First-principles data

With optB88-vdW, we obtain for a (10-11)-oriented Sn6V6Hf surface [P6/mmm] (film 12.4 angstroms in thickness) (remark: doubtful: it includes the strain energy of another functional's geometry) a surface energy per unit area of 1.27 J/m^2.

Calculations on a (10-10)-oriented IrNaRb2Br6 surface [P-3m1] (film 6.4 angstroms in thickness) with vdW-DF (remark: doubtful: it includes the strain energy of another functional's geometry) yield a surface energy per unit area of 0.20 J/m^2.

Calculations on a (1 0 0)-oriented Cd4MgO5 surface [I-4] (film 3.9 angstroms in thickness) with SevenNet-l3i5 (machine-learned potential) yield a surface energy per unit area of 1.14 J/m^2.

Calculations on a (1 1 0)-oriented Pt8Ir surface [I4/mmm] (film 5.9 angstroms in thickness) with PBEsol yield a surface energy per unit area of 2.17 J/m^2.

Calculations on a (1 1 0)-oriented Al5ZnCo4 surface [P4/mmm] (film 4.0 angstroms in thickness) with MACE-MPA-0 (machine-learned potential) yield a surface energy per unit area of 1.83 J/m^2.

Calculations on a (1 1 0)-oriented Mo2TaSi6 surface [C2/m] (film 8.5 angstroms in thickness) with BEEF-vdW (remark: doubtful: it includes the strain energy of another functional's geometry) yield a surface energy per unit area of 2.34 J/m^2.

With HSE06, we obtain for a (0 0 1)-oriented ZnRh2La2 surface [C2/c] (film 11.5 angstroms in thickness) (remark: doubtful: it includes the strain energy of another functional's geometry) a surface energy per unit area of 1.23 J/m^2.

With r2SCAN+SOC, we obtain for the (110) surface of PtPd8As2 [C2/m] (3.8 Å film) (remark: doubtful: it includes the strain energy of another functional's geometry) a surface energy per unit area of 1.33 J/m^2.

Calculations on a (1 1 0)-oriented AuPd5Mg4 surface [P4/mmm] (film 9.1 angstroms in thickness) with HSE03 (remark: doubtful: it includes the strain energy of another functional's geometry) yield a surface energy per unit area of 1.08 J/m^2.

Calculations on a (1 0 1)-oriented Fe2Sr2BaO6 surface [I4/mmm] (film 3.8 angstroms in thickness) with PBEsol (remark: not the ground state) yield a surface energy per unit area of 0.77 J/m^2.

Calculations on a (0 1 0)-oriented AlCuPt4Co2 surface [Cm] (film 4.1 angstroms in thickness) with PET-OMat-S (machine-learned potential) yield a surface energy per unit area of 1.81 J/m^2.

With r2SCAN, we obtain for a (0 0 1)-oriented GaAgCa2N surface [P21/m] (film 22.1 angstroms in thickness) a surface energy per unit area of 0.60 J/m^2.

With r2SCAN, we obtain for a (1 0 1)-oriented Ga4Mn2Sc surface [I4/mmm] (film 4.0 angstroms in thickness) a surface energy per unit area of 1.09 J/m^2.

Calculations on a (0 0 1)-oriented CoPSe surface [Pbca] (film 11.1 angstroms in thickness) with r2SCAN+rVV10 (remark: doubtful: it includes the strain energy of another functional's geometry) yield a surface energy per unit area of 0.94 J/m^2.

With PBEsol, we obtain for a (1 1 0)-oriented RhRuZrMg surface [F-43m] (film 6.7 angstroms in thickness) a surface energy per unit area of 2.07 J/m^2.

Calculations on a (1 0 0)-oriented Mn2YPN surface [Cmcm] (film 3.6 angstroms in thickness) with r2SCAN+rVV10 yield a surface energy per unit area of 1.74 J/m^2.